Relaxed structures from a DFT study of a W vacancy near the interface of amorphous HfO2 on monolayer WSe2

They can include metastable forms and reference structures, such as a clean host or a free molecule. Learned potentials proposed many of the starting structures, and made any amorphous part.

A periodic cell (H8Hf50O104Se32W15, charge +1, net moment 3 μB), relaxed in r2SCAN+rVV10:
209
Lattice="13.1978 0 0 0 11.4296 0 0 0 20.1295" pbc="T T T"
Se 10.393 3.494 1.5
Se 5.327 6.305 1.531
Se 8.671 6.34 1.506
Se 10.349 9.2 1.543
Se 2.027 0.632 1.601
Se 8.719 0.615 1.585
Se 12.011 0.64 1.557
Se 6.999 3.418 1.551
Se 0.422 3.485 1.573
Se 3.645 3.473 1.579
Se 11.995 6.343 1.559
Se 2.054 6.369 1.585
Se 0.431 9.206 1.586
Se 3.712 9.263 1.632
Se 7.039 9.265 1.629
Se 5.333 0.642 1.693
W 8.779 2.55 3.172
W 11.962 2.536 3.239
W 0.411 5.393 3.241
W 3.68 5.381 3.233
W 7.021 5.371 3.171
W 10.323 5.382 3.191
W 5.382 8.197 3.195
W 8.71 8.217 3.198
W 11.97 8.245 3.235
W 10.397 11.09 3.219
W 2.04 2.521 3.277
W 5.273 2.579 3.255
W 2.071 8.264 3.269
W 0.411 11.101 3.282
W 3.63 11.162 3.312
Se 8.644 0.623 4.752
Se 7.06 3.452 4.82
Se 5.375 6.303 4.84
Se 7.015 9.227 4.779
Se 11.955 0.647 4.941
Se 5.35 0.685 4.91
Se 0.388 3.505 4.924
Se 3.658 3.51 4.944
Se 10.329 3.507 4.898
Se 2.043 6.349 4.908
Se 8.658 6.313 4.854
Se 11.947 6.335 4.9
Se 0.407 9.185 4.939
Se 3.763 9.201 4.918
Se 10.311 9.196 4.899
Se 2.007 0.645 4.993
H 5.729 6.772 7.088
O 5.46 3.464 7.24
H 2.731 5.626 7.346
H 8.491 7 7.348
H 0.37 0.376 7.552
O 3.508 6.092 7.684
O 0.14 10.867 7.674
O 0.941 2.102 7.758
O 10.984 2.519 7.808
O 6.091 6.362 7.884
O 8.399 7.718 7.988
Hf 5.958 1.746 8.084
O 2.834 9.399 8.165
O 4.017 0.987 8.255
O 7.966 1.369 8.433
O 13.109 5.062 8.463
O 1.046 7.692 8.536
Hf 12.69 3.188 8.623
Hf 4.994 4.729 8.719
O 11.939 8.658 8.898
O 6.022 11.161 8.929
O 10.684 6.407 9.019
Hf 2.394 1.911 9.078
O 3.168 3.819 9.121
Hf 2.995 7.546 9.12
Hf 0.649 9.67 9.103
Hf 9.925 2.03 9.341
Hf 10.011 8.274 9.306
O 5.004 8.545 9.339
Hf 4.07 10.501 9.272
Hf 6.831 7.497 9.482
O 8.775 3.759 9.589
Hf 12.739 6.709 9.552
O 5.805 2.92 9.689
O 9.869 11.223 9.703
O 8.108 9.208 9.837
O 2.091 11.413 9.779
Hf 7.806 11.238 9.867
O 0.842 2.94 10.23
O 6.495 5.491 10.162
O 4.076 6.053 10.212
O 11.749 1.354 10.266
O 11.306 3.662 10.316
Hf 9.922 5.198 10.591
O 1.634 6.259 10.596
O 2.257 9.052 10.602
O 8.793 7.041 10.719
O 13.056 10.594 10.914
Hf 7.303 3.336 11.008
Hf 2.359 4.38 10.998
O 8.379 1.463 11.072
O 3.177 2.121 11.107
O 13.119 8.041 11.185
O 10.488 8.99 11.21
O 4.266 10.781 11.342
Hf 11.16 11.118 11.336
O 11.573 6.084 11.389
O 6.385 7.852 11.576
O 7.056 10.509 11.675
Hf 12.634 2.663 11.809
Hf 1.702 11.021 11.82
Hf 5.226 6.074 11.892
O 8.857 4.345 12.108
Hf 1.714 7.757 12.126
Hf 8.442 8.756 12.065
O 6.284 1.917 12.28
Hf 4.381 1.303 12.42
O 0.875 4.253 12.383
O 3.755 4.69 12.387
O 3.813 7.816 12.444
O 6.336 4.454 12.505
Hf 5.264 9.381 12.588
O 11.253 1.249 12.736
O 0.757 1.261 12.652
Hf 11.692 7.667 12.652
O 9.362 10.675 12.87
Hf 7.632 0.529 13.118
O 1.361 9.518 13.154
O 11.784 3.718 13.35
O 2.944 0.179 13.355
O 9.733 8.058 13.5
O 0.436 7.116 13.605
O 5.596 11.307 13.611
O 7.135 8.948 13.699
O 11.901 9.541 13.659
O 8.552 2.255 13.789
Hf 7.842 4.23 13.922
O 3.683 2.488 13.986
Hf 0.037 5.062 14.139
O 7.975 6.233 14.083
O 5.216 6.312 14.056
Hf 10.527 2.405 14.249
O 11.438 6.205 14.15
Hf 4.262 4.37 14.432
Hf 1.868 1.542 14.462
O 2.657 5.608 14.596
O 4.781 9.008 14.616
O 0.691 3.144 14.847
Hf 10.223 10.039 14.776
Hf 0.331 9.415 15.045
O 6.228 3.879 15.065
O 9.599 4.266 15.139
Hf 6.625 7.54 15.07
O 7.697 11.351 15.107
Hf 9.745 6.499 15.15
O 10.217 0.656 15.298
Hf 3.478 7.303 15.26
O 1.212 11.248 15.441
Hf 5.623 10.737 15.55
O 2.039 8.603 15.791
O 10.155 8.354 15.935
O 11.925 10.309 16.029
O 11.5 2.602 16.102
O 13.139 5.198 16.166
O 7.936 6.849 16.426
O 5.179 7.113 16.402
O 2.288 2.079 16.481
O 4.215 3.999 16.534
O 6.06 1.14 16.633
O 6.664 9.348 16.591
O 4.008 11.067 16.812
Hf 8.306 0.774 16.932
O 8.126 2.86 16.872
Hf 0.233 3.227 16.904
O 12.87 8.017 16.855
Hf 11.397 0.579 17.137
Hf 6.188 3.385 17.057
O 10.186 5.846 17.103
O 2.938 6.594 17.086
O 9.612 10.604 17.169
Hf 10.088 3.726 17.255
Hf 1.942 0.147 17.406
O 0.083 1.192 17.603
Hf 1.669 8.012 17.846
Hf 10.81 8.907 17.788
Hf 12.363 6.13 17.918
O 9.964 1.688 17.996
O 6.448 5.13 18.039
Hf 3.207 3.114 18.08
O 11.89 4.103 18.178
Hf 4.734 6.471 18.217
Hf 8.169 6.428 18.299
O 1.385 9.958 18.336
Hf 5.077 0.497 18.415
O 1.415 3.771 18.38
O 7.305 0.052 18.532
Hf 7.078 9.425 18.543
O 8.864 8.365 18.6
O 5.222 2.575 18.659
O 11.745 10.545 18.709
O 3.107 1.126 18.796
O 8.993 4.562 18.932
O 0.796 6.618 18.904
O 6.452 7.488 18.908
H 12.697 10.416 18.892
O 11.264 7.416 18.958
O 3.6 8.071 18.959
O 3.618 4.972 19.151
H 2.692 5.288 19.21
H 4.109 8.905 19.158
O 5.261 10.091 19.178
H 8.413 3.962 19.419

A periodic cell (H8Hf50O104Se32W15, net moment 2 μB), relaxed in r2SCAN+rVV10:
209
Lattice="13.1978 0 0 0 11.4296 0 0 0 20.1295" pbc="T T T"
Se 8.822 0.657 1.529
Se 10.457 3.527 1.503
Se 5.4 6.374 1.543
Se 8.753 6.368 1.491
Se 10.454 9.243 1.521
Se 7.17 9.301 1.521
Se 12.103 0.698 1.553
Se 0.503 3.544 1.588
Se 3.73 3.529 1.624
Se 7.054 3.456 1.577
Se 2.131 6.442 1.599
Se 12.078 6.39 1.56
Se 0.528 9.273 1.598
Se 2.123 0.691 1.656
Se 3.806 9.357 1.668
Se 5.441 0.695 1.775
W 8.834 2.58 3.176
W 12.035 2.589 3.241
W 7.099 5.426 3.171
W 10.402 5.427 3.183
W 3.75 5.457 3.245
W 5.505 8.299 3.188
W 8.791 8.27 3.152
W 12.057 8.295 3.23
W 10.473 11.139 3.191
W 2.104 2.593 3.309
W 5.343 2.628 3.318
W 0.485 5.455 3.251
W 2.16 8.334 3.286
W 0.478 11.163 3.299
W 3.74 11.243 3.375
Se 8.675 0.637 4.707
Se 7.126 9.339 4.726
Se 7.144 3.521 4.842
Se 5.462 6.392 4.825
Se 8.743 6.382 4.832
Se 12.002 0.698 4.937
Se 0.444 3.57 4.939
Se 10.391 3.552 4.888
Se 2.115 6.421 4.918
Se 12.014 6.391 4.899
Se 0.483 9.242 4.947
Se 10.383 9.247 4.87
Se 3.87 9.262 4.937
Se 2.065 0.708 5.016
Se 3.716 3.606 4.963
Se 5.385 0.816 5.075
H 5.774 6.692 7.068
O 5.454 3.471 7.249
H 2.746 5.634 7.288
H 8.459 7.019 7.324
H 0.344 0.359 7.556
O 3.501 6.076 7.701
O 0.105 10.855 7.703
O 0.912 2.082 7.772
O 10.95 2.51 7.81
O 6.09 6.322 7.905
Hf 5.923 1.711 8.018
O 8.37 7.714 7.992
O 2.798 9.386 8.182
O 3.988 0.973 8.29
O 7.934 1.345 8.423
O 13.077 5.038 8.485
O 1.021 7.669 8.546
Hf 12.657 3.163 8.629
Hf 4.979 4.698 8.735
O 11.913 8.638 8.905
O 5.995 11.133 8.914
O 10.654 6.39 9.021
Hf 2.365 1.894 9.093
O 3.143 3.802 9.138
Hf 2.975 7.524 9.12
Hf 0.627 9.649 9.112
Hf 9.882 2.01 9.331
Hf 9.982 8.258 9.305
O 4.98 8.529 9.339
Hf 4.047 10.484 9.28
Hf 6.805 7.478 9.485
O 8.743 3.74 9.587
Hf 12.71 6.69 9.558
O 5.786 2.884 9.675
O 9.833 11.203 9.697
O 8.078 9.192 9.846
O 2.062 11.397 9.8
Hf 7.766 11.223 9.862
O 0.812 2.919 10.24
O 6.474 5.464 10.188
O 4.062 6.055 10.221
O 11.72 1.335 10.252
O 11.273 3.642 10.327
Hf 9.888 5.178 10.588
O 1.614 6.239 10.605
O 2.232 9.035 10.617
O 8.764 7.025 10.719
O 13.02 10.573 10.924
Hf 7.258 3.313 11
Hf 2.331 4.359 11.007
O 8.348 1.445 11.066
O 3.148 2.112 11.125
O 13.096 8.02 11.191
O 10.462 8.975 11.211
O 4.258 10.762 11.348
Hf 11.124 11.106 11.326
O 11.539 6.068 11.39
O 6.359 7.837 11.584
O 7.031 10.492 11.681
Hf 12.602 2.644 11.808
Hf 1.661 10.997 11.832
Hf 5.205 6.058 11.901
O 8.819 4.332 12.103
Hf 1.696 7.734 12.132
Hf 8.418 8.741 12.066
O 6.258 1.891 12.285
Hf 4.356 1.276 12.421
O 0.845 4.23 12.388
O 3.725 4.682 12.393
O 6.293 4.421 12.519
O 3.789 7.803 12.466
Hf 5.245 9.365 12.605
O 0.724 1.24 12.661
O 11.219 1.236 12.723
Hf 11.669 7.648 12.655
O 9.34 10.656 12.872
Hf 7.608 0.507 13.126
O 1.332 9.492 13.164
O 2.916 0.155 13.355
O 11.755 3.699 13.351
O 9.711 8.038 13.499
O 0.417 7.083 13.604
O 5.575 11.285 13.63
O 7.119 8.931 13.707
O 11.881 9.512 13.675
O 8.529 2.236 13.787
Hf 7.82 4.214 13.918
O 3.664 2.466 13.988
Hf 0.009 5.039 14.14
O 7.952 6.215 14.085
O 5.203 6.296 14.065
O 11.415 6.184 14.15
Hf 10.502 2.385 14.25
Hf 4.256 4.346 14.431
Hf 1.848 1.523 14.466
O 2.651 5.58 14.608
O 4.771 8.986 14.634
O 0.665 3.119 14.846
Hf 10.202 10.018 14.781
O 6.217 3.857 15.074
O 9.574 4.244 15.137
Hf 6.61 7.527 15.089
Hf 0.312 9.389 15.06
O 7.687 11.335 15.115
Hf 9.723 6.477 15.153
O 10.221 0.633 15.284
Hf 3.467 7.277 15.266
O 1.193 11.228 15.445
Hf 5.615 10.711 15.575
O 2.027 8.579 15.792
O 10.137 8.33 15.936
O 11.906 10.281 16.04
O 11.478 2.587 16.102
O 13.121 5.177 16.164
O 7.923 6.816 16.43
O 5.165 7.087 16.412
O 2.27 2.062 16.479
O 4.201 3.973 16.533
O 6.048 1.114 16.65
O 6.655 9.332 16.619
O 12.861 7.994 16.848
O 3.992 11.05 16.823
O 8.11 2.835 16.877
Hf 0.215 3.205 16.904
Hf 8.284 0.749 16.952
Hf 11.382 0.561 17.134
Hf 6.175 3.369 17.068
O 10.179 5.821 17.097
O 2.926 6.575 17.094
O 9.6 10.588 17.158
Hf 10.069 3.707 17.258
Hf 1.933 0.13 17.408
O 0.066 1.175 17.6
Hf 10.794 8.889 17.788
Hf 12.351 6.107 17.918
Hf 1.659 7.992 17.852
O 9.949 1.665 17.995
O 6.43 5.111 18.045
Hf 3.192 3.1 18.083
O 11.875 4.08 18.177
Hf 4.718 6.455 18.232
Hf 8.154 6.413 18.311
O 1.366 9.94 18.326
Hf 5.063 0.485 18.437
O 1.399 3.761 18.37
O 7.293 0.038 18.555
O 8.855 8.347 18.583
Hf 7.064 9.408 18.605
O 5.204 2.565 18.663
O 11.722 10.533 18.709
O 3.09 1.115 18.796
O 8.98 4.545 18.929
O 0.783 6.597 18.902
O 11.252 7.394 18.949
O 6.439 7.467 18.893
H 12.67 10.409 18.91
O 3.58 8.055 18.969
O 3.603 4.952 19.155
H 2.68 5.271 19.232
H 4.083 8.89 19.179
O 5.234 10.077 19.179
H 8.422 3.954 19.453

A periodic cell (H8Hf50O104Se32W15, charge -2, net moment 2 μB), relaxed in r2SCAN+rVV10:
209
Lattice="13.1978 0 0 0 11.4296 0 0 0 20.1295" pbc="T T T"
Se 8.911 0.786 1.399
Se 12.139 0.756 1.549
Se 10.472 3.601 1.495
Se 5.366 6.39 1.547
Se 8.719 6.414 1.474
Se 12.067 6.456 1.548
Se 7.082 9.349 1.524
Se 10.393 9.309 1.522
Se 3.73 3.537 1.64
Se 7.042 3.474 1.574
Se 0.514 3.595 1.587
Se 2.116 6.472 1.615
Se 0.503 9.323 1.596
Se 2.14 0.723 1.67
Se 3.756 9.375 1.68
Se 5.478 0.688 1.807
W 8.723 8.313 3.14
W 10.44 11.254 3.136
W 8.856 2.617 3.152
W 12.05 2.651 3.227
W 7.081 5.453 3.16
W 10.395 5.498 3.164
W 5.429 8.307 3.199
W 12.026 8.357 3.217
W 2.095 2.628 3.32
W 5.349 2.63 3.321
W 0.462 5.498 3.252
W 3.739 5.467 3.253
W 2.119 8.368 3.296
W 0.483 11.209 3.302
W 3.732 11.25 3.394
Se 8.671 0.722 4.672
Se 7.154 3.544 4.82
Se 5.447 6.407 4.831
Se 8.722 6.427 4.81
Se 7.074 9.302 4.778
Se 10.318 9.331 4.817
Se 11.989 0.749 4.907
Se 0.433 3.617 4.946
Se 10.394 3.626 4.859
Se 2.092 6.446 4.917
Se 11.985 6.461 4.888
Se 0.439 9.286 4.945
Se 2.065 0.739 5.027
Se 3.717 3.615 4.966
Se 3.828 9.264 4.951
Se 5.406 0.809 5.108
H 2.941 5.798 7.031
H 5.903 6.625 7.042
O 5.473 3.465 7.253
H 8.463 7.107 7.274
H 0.367 0.335 7.524
O 3.557 6.087 7.721
O 0.124 10.844 7.725
O 0.938 2.055 7.771
O 10.936 2.538 7.787
O 6.168 6.29 7.916
Hf 5.938 1.681 7.951
O 8.396 7.739 8.005
O 2.812 9.369 8.203
O 4.014 0.953 8.308
O 7.945 1.339 8.422
O 13.077 4.999 8.527
O 1.038 7.646 8.546
Hf 12.666 3.112 8.607
Hf 5.014 4.679 8.732
O 11.934 8.625 8.915
O 6.016 11.113 8.913
O 10.673 6.375 9.039
Hf 2.389 1.875 9.091
O 3.179 3.776 9.139
Hf 2.99 7.498 9.116
Hf 0.656 9.63 9.108
Hf 9.881 2.017 9.298
Hf 10.007 8.243 9.313
Hf 4.07 10.467 9.29
O 5.007 8.51 9.355
Hf 6.833 7.473 9.488
O 8.748 3.74 9.594
Hf 12.732 6.666 9.562
O 5.819 2.868 9.661
O 9.841 11.217 9.672
O 2.089 11.381 9.815
O 8.109 9.193 9.877
Hf 7.771 11.226 9.866
O 11.794 1.325 10.132
O 0.845 2.912 10.223
O 6.491 5.466 10.208
O 4.073 6.033 10.226
O 11.269 3.612 10.333
Hf 9.903 5.161 10.604
O 1.63 6.221 10.602
O 2.249 9.016 10.629
O 8.795 7.019 10.734
O 13.036 10.55 10.918
Hf 7.26 3.296 10.999
Hf 2.367 4.347 10.989
O 8.344 1.438 11.067
O 3.175 2.102 11.131
O 13.117 7.997 11.198
O 10.491 8.983 11.221
Hf 11.152 11.129 11.253
O 11.562 6.041 11.403
O 4.282 10.745 11.358
O 6.39 7.83 11.605
O 7.038 10.488 11.696
Hf 12.632 2.641 11.763
Hf 1.673 10.955 11.844
Hf 5.229 6.053 11.905
O 8.834 4.317 12.12
Hf 1.724 7.712 12.14
Hf 8.446 8.752 12.077
O 6.269 1.886 12.318
Hf 4.366 1.258 12.434
O 0.875 4.201 12.373
O 3.752 4.666 12.387
O 6.31 4.414 12.525
O 3.818 7.789 12.484
O 0.718 1.204 12.645
O 11.189 1.283 12.58
Hf 5.28 9.361 12.621
Hf 11.699 7.63 12.661
O 9.343 10.637 12.889
Hf 7.615 0.493 13.157
O 1.359 9.45 13.168
O 11.767 3.693 13.309
O 2.922 0.135 13.357
O 9.74 8.037 13.52
O 0.435 7.041 13.589
O 7.168 8.935 13.734
O 11.94 9.447 13.742
O 5.58 11.266 13.65
O 8.563 2.217 13.805
Hf 7.827 4.193 13.931
O 3.659 2.449 13.993
Hf 0.019 5.01 14.111
O 7.961 6.197 14.118
O 5.233 6.283 14.075
Hf 10.54 2.367 14.202
O 11.423 6.166 14.155
Hf 4.256 4.33 14.424
Hf 1.833 1.492 14.464
O 2.662 5.575 14.576
O 4.827 8.97 14.642
O 0.636 3.071 14.815
Hf 10.246 9.947 14.781
O 10.539 0.538 15.075
O 6.211 3.826 15.075
O 9.578 4.23 15.143
Hf 6.629 7.532 15.115
Hf 0.344 9.302 15.129
O 7.658 0 15.155
Hf 9.737 6.452 15.174
Hf 3.506 7.269 15.246
O 1.158 11.218 15.443
Hf 5.604 10.712 15.621
O 2.177 8.653 15.771
O 10.148 8.281 15.993
O 11.451 2.588 16.081
O 13.132 5.117 16.119
O 11.927 10.122 16.187
O 5.179 7.084 16.423
O 2.246 2.054 16.467
O 4.179 3.972 16.528
O 7.926 6.819 16.468
O 13.109 7.816 16.642
O 6.007 1.12 16.719
O 6.628 9.37 16.695
O 3.97 11.062 16.835
O 8.069 2.841 16.9
Hf 0.191 3.178 16.888
Hf 11.378 0.546 17.035
O 9.544 10.639 16.956
Hf 8.197 0.754 17.053
Hf 6.137 3.357 17.079
O 10.186 5.803 17.099
O 2.933 6.531 17.053
Hf 10.055 3.703 17.25
Hf 1.901 0.104 17.4
O 0.034 1.149 17.58
Hf 12.376 6.127 17.821
Hf 1.686 7.954 17.819
O 9.924 1.63 17.912
Hf 10.592 8.97 17.863
O 6.408 5.099 18.049
Hf 3.149 3.096 18.08
O 11.87 4.087 18.134
Hf 4.682 6.414 18.23
O 1.348 9.897 18.266
O 1.357 3.743 18.358
Hf 8.091 6.399 18.353
Hf 5.001 0.503 18.497
O 7.242 0.021 18.638
O 8.777 8.381 18.63
O 5.151 2.582 18.679
O 3.036 1.117 18.793
O 11.336 7.491 18.825
Hf 6.938 9.396 18.763
O 11.481 10.642 18.75
O 8.96 4.548 18.918
O 0.776 6.57 18.861
O 6.385 7.434 18.904
O 3.569 8.006 18.963
O 3.55 4.935 19.151
H 4.035 8.849 19.214
O 5.113 10.077 19.201
H 12.356 10.548 19.153
H 2.635 5.264 19.269
H 8.468 3.964 19.515

A periodic cell (H8Hf50O104Se32W15, charge -4, net moment 2 μB), relaxed in r2SCAN+rVV10:
209
Lattice="13.1978 0 0 0 11.4296 0 0 0 20.1295" pbc="T T T"
Se 8.723 6.403 1.448
Se 8.871 0.758 1.479
Se 10.484 3.589 1.489
Se 5.364 6.379 1.529
Se 12.072 6.447 1.546
Se 7.072 9.361 1.526
Se 12.134 0.732 1.572
Se 3.728 3.516 1.602
Se 7.066 3.465 1.563
Se 0.517 3.578 1.583
Se 2.118 6.448 1.615
Se 0.494 9.303 1.596
Se 3.727 9.343 1.643
Se 10.38 9.31 1.556
Se 2.152 0.697 1.66
Se 5.459 0.685 1.67
W 7.09 5.447 3.14
W 8.7 8.27 3.143
W 8.876 2.627 3.156
W 12.058 2.645 3.23
W 3.752 5.434 3.237
W 0.464 5.479 3.248
W 10.404 5.483 3.159
W 5.396 8.307 3.175
W 12.026 8.338 3.224
W 10.449 11.248 3.187
W 2.112 2.612 3.302
W 5.342 2.625 3.274
W 2.12 8.349 3.286
W 0.502 11.194 3.3
W 3.759 11.187 3.342
Se 7.088 9.323 4.722
Se 8.754 0.759 4.779
Se 7.154 3.532 4.785
Se 5.456 6.408 4.813
Se 8.723 6.399 4.812
Se 10.309 9.307 4.825
Se 12.025 0.743 4.916
Se 0.452 3.597 4.939
Se 3.734 3.585 4.949
Se 10.407 3.623 4.864
Se 2.108 6.422 4.901
Se 11.99 6.443 4.887
Se 3.823 9.249 4.939
Se 0.447 9.269 4.941
Se 2.123 0.71 4.996
Se 5.499 0.771 5.054
H 3.058 5.908 6.916
H 5.961 6.564 7.012
O 5.466 3.456 7.248
H 8.458 7.163 7.235
H 0.377 0.322 7.486
O 3.557 6.085 7.732
O 0.128 10.848 7.743
O 0.946 2.05 7.772
O 10.931 2.559 7.781
Hf 5.938 1.651 7.854
O 6.189 6.269 7.915
O 8.395 7.754 8.003
O 2.805 9.367 8.217
O 4.021 0.948 8.302
O 7.943 1.335 8.407
Hf 12.668 3.101 8.595
O 13.076 4.992 8.558
O 1.034 7.643 8.555
Hf 5.025 4.662 8.727
O 11.931 8.631 8.923
O 6.015 11.105 8.897
O 10.672 6.381 9.04
Hf 2.398 1.873 9.084
O 3.185 3.772 9.147
Hf 2.991 7.487 9.109
Hf 0.663 9.628 9.109
Hf 9.862 2.022 9.269
Hf 10.004 8.248 9.309
O 5.01 8.507 9.35
Hf 4.075 10.465 9.29
Hf 6.833 7.471 9.478
O 5.835 2.863 9.64
O 8.743 3.744 9.588
Hf 12.729 6.668 9.569
O 9.83 11.222 9.655
O 2.097 11.384 9.825
O 8.105 9.199 9.883
Hf 7.758 11.235 9.859
O 11.801 1.327 10.09
O 0.85 2.904 10.218
O 6.495 5.468 10.219
O 4.079 6.036 10.223
O 11.265 3.611 10.335
Hf 9.901 5.16 10.599
O 1.635 6.221 10.609
O 2.244 9.022 10.639
O 8.798 7.027 10.731
O 13.03 10.554 10.915
Hf 7.244 3.293 10.989
Hf 2.369 4.344 10.986
O 8.333 1.445 11.054
O 3.179 2.103 11.134
O 13.115 7.999 11.202
O 10.488 9.001 11.224
Hf 11.149 11.144 11.221
O 11.555 6.045 11.405
O 4.295 10.74 11.36
O 6.392 7.835 11.605
Hf 12.632 2.641 11.745
O 7.035 10.497 11.702
Hf 1.663 10.947 11.849
Hf 5.234 6.059 11.907
O 8.825 4.331 12.113
Hf 1.73 7.713 12.144
Hf 8.446 8.763 12.077
O 6.263 1.885 12.323
Hf 4.364 1.246 12.434
O 0.873 4.188 12.366
O 3.754 4.67 12.381
O 11.171 1.298 12.532
O 6.301 4.411 12.532
O 3.821 7.792 12.495
O 0.706 1.199 12.643
Hf 5.288 9.364 12.644
Hf 11.703 7.631 12.67
O 9.331 10.639 12.914
Hf 7.602 0.495 13.174
O 1.349 9.444 13.174
O 11.757 3.69 13.291
O 2.912 0.132 13.355
O 9.743 8.044 13.524
O 0.439 7.001 13.561
O 7.175 8.939 13.735
O 5.565 11.262 13.671
O 8.578 2.216 13.793
O 11.958 9.414 13.795
Hf 7.837 4.202 13.929
O 3.66 2.445 13.988
Hf 0.006 5 14.101
O 7.962 6.203 14.138
O 5.248 6.288 14.078
Hf 10.55 2.358 14.189
O 11.418 6.163 14.153
Hf 4.282 4.323 14.414
Hf 1.831 1.494 14.469
O 2.685 5.558 14.573
O 4.838 8.97 14.659
O 0.618 3.058 14.802
Hf 10.244 9.94 14.796
O 10.671 0.515 15.011
O 6.229 3.807 15.074
O 9.578 4.228 15.139
O 7.621 0.061 15.166
Hf 9.739 6.457 15.191
Hf 3.525 7.252 15.243
Hf 6.643 7.562 15.155
Hf 0.352 9.307 15.171
O 1.156 11.227 15.451
O 2.195 8.635 15.743
Hf 5.586 10.725 15.672
O 10.164 8.275 16.013
O 11.439 2.594 16.073
O 13.128 5.113 16.102
O 11.938 10.098 16.269
O 5.191 7.073 16.431
O 2.247 2.068 16.457
O 4.194 3.967 16.515
O 7.942 6.827 16.49
O 13.144 7.785 16.614
O 6.629 9.38 16.702
O 6.005 1.117 16.796
O 9.526 10.646 16.831
O 8.07 2.832 16.898
Hf 0.19 3.18 16.884
O 3.956 11.082 16.861
Hf 11.393 0.556 17.012
O 2.949 6.513 17.043
Hf 8.184 0.745 17.086
Hf 6.142 3.356 17.09
O 10.202 5.791 17.093
Hf 10.049 3.701 17.249
Hf 1.915 0.114 17.414
O 0.033 1.168 17.572
Hf 12.379 6.127 17.809
Hf 1.704 7.931 17.809
O 9.923 1.62 17.895
Hf 10.579 9.003 17.891
O 6.421 5.102 18.045
Hf 3.151 3.114 18.078
O 11.872 4.082 18.122
Hf 4.696 6.41 18.247
O 1.398 9.875 18.209
O 1.355 3.763 18.338
Hf 8.094 6.407 18.388
Hf 5.003 0.534 18.611
O 8.774 8.403 18.626
O 7.266 0.009 18.686
O 5.142 2.626 18.691
O 11.356 10.715 18.746
O 3.028 1.149 18.8
O 0.776 6.562 18.85
O 11.342 7.505 18.789
O 8.964 4.545 18.91
O 6.392 7.434 18.903
O 3.573 7.997 18.945
Hf 6.93 9.402 18.863
O 3.545 4.943 19.139
H 4.022 8.844 19.213
O 5.09 10.066 19.182
H 2.639 5.276 19.298
H 8.509 3.983 19.559
H 11.577 11.008 19.642
